- Pd6Tl2H (space group P4/mmm): r2SCAN net magnetic moment μ 0.0 μB per atom
- MgMnO2 (magnesium manganese oxide) (space group I4_1/amd, No. 141): r²SCAN+U heat of formation -2.5 eV atom⁻¹